First-principles data

crystal, symmetry, case, functional, remark, result
Zn7HgSe4S4, "Pm, monoclinic", "(001) biaxial strain, ε_∥ = +2%, ε_⊥ = 0", DFT-PBE, -, mean nearest-neighbour distance 2.434 Å; shortest Se nearest-neighbour distance 2.496 Å; distance from Se to its farthest first-shell neighbor 2.682 Å
Cu2ZnGeTe4, I-4, "+1.6% biaxial strain in the (001) plane, other dimensions held", DFT-r2SCAN, -, mean nearest-neighbour distance 2.607 Å; shortest Zn nearest-neighbour distance 2.665 Å; distance from Zn to its farthest first-shell neighbor 2.665 Å
Pt2Fe3Re3, "Amm2, orthorhombic", "-4.5% strain along [001], no Poisson relaxation", DFT-PBEsol, -, mean nearest-neighbour distance 2.491 Å; shortest Pt nearest-neighbour distance 2.521 Å; distance from Pt to its farthest first-shell neighbor 2.701 Å
PtSnS4, -, "free-standing 2D crystal, at the lattice parameters of SnPtSe4", DFT-PBEsol, -, mean nearest-neighbour distance 2.442 Å; thickness excluding van der Waals radii 2.648 Å; avg. NN distance at the S site (3 neighbors) 2.515 Å
Ba2Cd2BiAsF2, P4mm, "+1% biaxial strain in the (001) plane, other dimensions held", DFT-PBE, -, mean nearest-neighbour distance 2.800 Å; shortest Bi nearest-neighbour distance 3.016 Å; distance from Bi to its farthest first-shell neighbor 3.016 Å
beta-Sn3N4, -, -, DFT-PBEsol, -, mean nearest-neighbour distance 2.026 Å; a-axis lattice constant 8.814 Å; c 3.429 Å; avg. NN distance at the Sn site (4 neighbors) 2.036 Å
Ga2Sr, "P6/mmm, hexagonal", "-4.5% strain along [1-100], no Poisson relaxation", DFT-r2SCAN, -, mean nearest-neighbour distance 2.724 Å; shortest Ga nearest-neighbour distance 2.405 Å; distance from Ga to its farthest first-shell neighbor 2.445 Å
Al2GaIn2Sb5, "Imm2, orthorhombic", shear strain of +4.5% between the [010] and [100] directions, DFT-PBE, -, mean nearest-neighbour distance 2.725 Å; shortest In nearest-neighbour distance 2.833 Å; distance from In to its farthest first-shell neighbor 2.864 Å
TiTa2Nb2N5, C2/m, "+3% biaxial strain in the (010) plane, other dimensions held", DFT-PBEsol, -, mean nearest-neighbour distance 2.160 Å; shortest Ti nearest-neighbour distance 2.158 Å; distance from Ti to its farthest first-shell neighbor 2.297 Å
In5P4Sb, "R3m, rhombohedral", "(11-20) biaxial strain, ε_∥ = +2%, ε_⊥ = 0", DFT-PBEsol, -, mean nearest-neighbour distance 2.603 Å; shortest Sb nearest-neighbour distance 2.752 Å; distance from Sb to its farthest first-shell neighbor 2.871 Å
SnTe, "Pmmn, orthorhombic", at the lattice parameters of GeTe, DFT-PBE, -, mean nearest-neighbour distance 3.023 Å; avg. NN distance at the Sn site (6 neighbors) 3.026 Å
PtCo2RuSi8, "R3m, rhombohedral", "(0001) biaxial strain, ε_∥ = -3%, ε_⊥ = 0", DFT-PBE, -, mean nearest-neighbour distance 2.300 Å; shortest Co nearest-neighbour distance 2.206 Å; distance from Co to its farthest first-shell neighbor 2.306 Å
BaSrF4, Pmn21, +3.6% shear strain between [010] and [100], DFT-PBE, -, mean nearest-neighbour distance 2.517 Å; shortest Sr nearest-neighbour distance 2.456 Å; distance from Sr to its farthest first-shell neighbor 2.716 Å
Hg2SSe, P3m1, "+1.5% uniaxial strain along [0001], other dimensions held", DFT-PBE, -, mean nearest-neighbour distance 2.642 Å; shortest Hg nearest-neighbour distance 2.616 Å; distance from Hg to its farthest first-shell neighbor 2.738 Å
Ta3ZrSi2, "Pmc2_1, orthorhombic", "(001) biaxial strain, ε_∥ = +3%, ε_⊥ = 0", DFT-PBE, -, mean nearest-neighbour distance 2.675 Å; shortest Zr nearest-neighbour distance 2.775 Å; distance from Zr to its farthest first-shell neighbor 3.487 Å
NiLiO2, "C2/m, monoclinic", "(100) biaxial strain, ε_∥ = +4.5%, ε_⊥ = 0", DFT-PBEsol, doubtful, mean nearest-neighbour distance 1.989 Å; shortest Ni nearest-neighbour distance 1.933 Å; distance from Ni to its farthest first-shell neighbor 2.084 Å
HfVSe4, P2/m, "+1.5% biaxial strain in the (100) plane, other dimensions held", PBE+D3(BJ), -, mean nearest-neighbour distance 2.560 Å; shortest Hf nearest-neighbour distance 2.643 Å; distance from Hf to its farthest first-shell neighbor 2.649 Å
Hg8S5Se3, "P3m1, trigonal", "+1.6% strain along [0001], no Poisson relaxation", DFT-PBEsol, -, mean nearest-neighbour distance 2.582 Å; shortest Hg nearest-neighbour distance 2.552 Å; distance from Hg to its farthest first-shell neighbor 2.679 Å
AlGa5N6, "P3m1, trigonal", at the lattice parameters of In5AlN6, DFT-PBEsol, -, mean nearest-neighbour distance 2.105 Å; avg. NN distance at the Ga site (4 neighbors) 2.126 Å
HfGeSi2N4O2, "P1, triclinic", at the lattice parameters of TiGeSi2N4O2, DFT-PBE, -, mean nearest-neighbour distance 1.717 Å; avg. NN distance at the Hf site (4 neighbors) 2.013 Å
Fe2OSe, "R-3m, rhombohedral", at the lattice parameters of Fe2OS, DFT-PBEsol, -, mean nearest-neighbour distance 2.167 Å; avg. NN distance at the Se site (6 neighbors) 2.486 Å
NbScSe4, "P-6m2, hexagonal", "(0001) biaxial strain, ε_∥ = +2.4%, ε_⊥ = 0", PBE+D3(BJ), -, mean nearest-neighbour distance 2.662 Å; shortest Sc nearest-neighbour distance 2.699 Å; distance from Sc to its farthest first-shell neighbor 2.699 Å
MoW3S2Se6, "P3m1, trigonal", "(0001) biaxial strain, ε_∥ = +1.6%, ε_⊥ = 0", PBE+D3(BJ), -, mean nearest-neighbour distance 2.504 Å; shortest Mo nearest-neighbour distance 2.427 Å; distance from Mo to its farthest first-shell neighbor 2.540 Å
Pd3TeSe5, P3m1, on the lattice of Pt3TeSe5, PBE+D3(BJ), -, mean nearest-neighbour distance 2.565 Å; avg. NN distance at the Pd site (6 neighbors) 2.570 Å